* clean tungsten (110) surface, reaction MoOCl4 → MoOCl3* + Cl* at a full inhibitor layer of 3-hexyne (bound by hexyne → C6H9* + ½ H2; 3.4 per nm²), 1.48 nm² cell: r²SCAN+rVV10 (remark: its electronic state is in doubt) Bader charge of the reacting W atom at the transition state 0.33 e, Bader charge of the reacting Mo atom at the transition state 2.17 e, Bader charge of the reacting Cl atom at the transition state -0.66 e
* amorphous WO$_{3}$, OH coverage 4.1 nm⁻² (native WOx model), reaction Hf(MeCp)2Me2 → Hf(MeCp)2Me* + Me* (Hf(MeCp)2Me2 = dimethylbis(methylcyclopentadienyl)hafnium), 1.46 nm² cell: r²SCAN+rVV10 (remark: one patch of a glass that a learned potential made) Bader charge of the reacting W atom at the transition state 3.00 e, Bader charge of the reacting O atom at the transition state -1.01 e, Bader charge of the reacting Hf atom at the transition state 2.21 e, Bader charge of the reacting C atom at the transition state -0.47 e